Simulation summary

PET-OMat-S (machine-learned potential) predicts that monoclinic Sc₃Al₂InN₆ [Cm, No. 8] has a Voigt–Reuss–Hill shear modulus of 128.1 GPa, a Hill Young's modulus E_H of 314.9 GPa, a Γ-point frequency of the computational cell's topmost phonon branch of 702.0 1/cm, a mixing enthalpy with respect to C2/m ScInN₂ and C2/m ScAlN₂ of 27.80 meV/atom, a polycrystalline Poisson's ratio ν (Hill average) of 0.229 and an isotropic aggregate V_P of 8.584 km/s.
LDA predicts that rhombohedral KYF₄ [R3̄m, No. 166] has a Voigt–Reuss–Hill shear modulus of 33.55 GPa, a Hill Young's modulus E_H of 86.01 GPa, an elastic tensor component C11 of 127.2 GPa, an elastic tensor component C12 of 58.91 GPa and an elastic tensor component C13 of 37.67 GPa.
PET-OMat-S (machine-learned potential) predicts that LaEuV2O8 [I-4m2] has a Voigt–Reuss–Hill shear modulus of 37.25 GPa, a Hill Young's modulus E_H of 99.02 GPa, an elastic tensor component C11 of 170.7 GPa, an elastic tensor component C12 of 29.56 GPa, an elastic tensor component C13 of 61.65 GPa and an elastic tensor component C33 of 250.8 GPa.
PET-OMAD-S (machine-learned potential) predicts that triclinic Sr₄Hf₄Pb₄BiAs [P1, No. 1] has a Voigt–Reuss–Hill shear modulus of 21.82 GPa, a Hill Young's modulus E_H of 56.82 GPa, a Γ-point frequency of the computational cell's topmost phonon branch of 205.2 1/cm, a mixing enthalpy with respect to Cc Sr₂Hf₂Pb₂Bi and Cc Sr₂Hf₂Pb₂As of -9.217 meV/atom, a polycrystalline Poisson's ratio ν (Hill average) of 0.302 and an isotropic aggregate V_P of 2.893 km/s.
GGA-PBE predicts that CdZn4S4Te [R3m] has a Voigt–Reuss–Hill shear modulus of 25.45 GPa, a Hill Young's modulus E_H of 66.61 GPa, an elastic tensor component C11 of 91.91 GPa, an elastic tensor component C12 of 42.57 GPa, an elastic tensor component C13 of 35.03 GPa and an elastic tensor component C33 of 113.2 GPa.
PET-MAD-S 1.6 (machine-learned potential) gives trigonal CdHgSSe [P3m1, No. 156] a Voigt–Reuss–Hill shear modulus of 14.63 GPa, a Hill Young's modulus E_H of 40.14 GPa, an elastic tensor component C11 of 73.08 GPa, an elastic tensor component C12 of 44.81 GPa, an elastic tensor component C13 of 37.70 GPa and an elastic tensor component C33 of 83.29 GPa.
PET-OMAD-S (machine-learned potential) gives tetragonal Ti₂ZrCN₂ [I4/mmm, No. 139] a Voigt–Reuss–Hill shear modulus of 158.4 GPa, a Hill Young's modulus E_H of 391.1 GPa, an elastic tensor component C11 of 441.4 GPa, an elastic tensor component C12 of 175.0 GPa, an elastic tensor component C13 of 99.98 GPa and an elastic tensor component C33 of 582.0 GPa.
As measured, CuInTe2 (chalcopyrite, I-42d) has a Young's modulus of 64 GPa (ultrasound). GGA-PBE gives trigonal CuInTe₂ [P3m1, No. 156] (remark: doubtful) a Voigt–Reuss–Hill shear modulus of 16.86 GPa, a Hill Young's modulus E_H of 44.38 GPa, an elastic tensor component C11 of 66.26 GPa, an elastic tensor component C12 of 31.67 GPa, an elastic tensor component C13 of 20.91 GPa and an elastic tensor component C33 of 82.45 GPa.
PET-OMat-S+D3(BJ) (machine-learned potential) gives In2GaSe3 [Cm] a Voigt–Reuss–Hill shear modulus of 14.46 GPa, a Hill Young's modulus E_H of 36.99 GPa and a polycrystalline Poisson's ratio ν (Hill average) of 0.279.
GGA-PBEsol predicts that orthorhombic SnSiO₄ [C222₁, No. 20] has a Voigt–Reuss–Hill shear modulus of 15.81 GPa and a Hill Young's modulus E_H of 30.55 GPa.
PET-OMAD-S (machine-learned potential) gives In2Ga4P2Sb3As [P1] a Voigt–Reuss–Hill shear modulus of 28.90 GPa, a Hill Young's modulus E_H of 73.82 GPa, a Γ-point frequency of the computational cell's topmost phonon branch of 349.9 1/cm, a mixing enthalpy with respect to Imm2 InGa₂PAs₂ and Imm2 InGa₂PSb₂ of 6.271 meV/atom, a polycrystalline Poisson's ratio ν (Hill average) of 0.277 and a Vickers hardness predicted by an empirical model of 4.364 GPa.
PET-OMat-S (machine-learned potential) gives Ir3TeSe5 [Cm] a Voigt–Reuss–Hill shear modulus of 44.92 GPa, a Hill Young's modulus E_H of 115.6 GPa, a Γ-point frequency of the computational cell's topmost phonon branch of 237.4 1/cm, a mixing enthalpy with respect to C2/m IrTe₂ and C2/m IrSe₂ of -2.331 meV/atom, a polycrystalline Poisson's ratio ν (Hill average) of 0.286 and an isotropic aggregate V_P of 3.931 km/s.
PET-OMat-S (machine-learned potential) predicts that tetragonal Li₄MgBi₃ [I4/mmm, No. 139] has a Voigt–Reuss–Hill shear modulus of 16.22 GPa, a Hill Young's modulus E_H of 41.93 GPa, a Γ-point frequency of the computational cell's topmost phonon branch of 259.1 1/cm, a polycrystalline Poisson's ratio ν (Hill average) of 0.292, an isotropic aggregate V_P of 3.008 km/s and an isotropic aggregate V_S of 1.629 km/s.
PET-OMat-S+D3(BJ) (machine-learned potential) predicts that monoclinic Mo₃SSe₄Te [Cm, No. 8] has a Voigt–Reuss–Hill shear modulus of 33.71 GPa, a Hill Young's modulus E_H of 83.30 GPa and a polycrystalline Poisson's ratio ν (Hill average) of 0.236.
SevenNet-0 (machine-learned potential) gives cubic Cs₄SnPb₃F₁₂ [Im3̄m, No. 229] a Voigt–Reuss–Hill shear modulus of 15.68 GPa, a Hill Young's modulus E_H of 41.60 GPa, a Γ-point frequency of the computational cell's topmost phonon branch of 375.4 1/cm, a polycrystalline Poisson's ratio ν (Hill average) of 0.327, an isotropic aggregate V_P of 3.370 km/s and an isotropic aggregate V_S of 1.710 km/s.
PET-OMAD-S+D3(BJ) (machine-learned potential) predicts that triclinic Mg₅ZnAl₄N₈ [P1, No. 1] has a Voigt–Reuss–Hill shear modulus of 80.85 GPa, a Hill Young's modulus E_H of 203.3 GPa, a Γ-point frequency of the computational cell's topmost phonon branch of 801.6 1/cm, a polycrystalline Poisson's ratio ν (Hill average) of 0.257, an isotropic aggregate V_P of 8.332 km/s and an isotropic aggregate V_S of 4.763 km/s.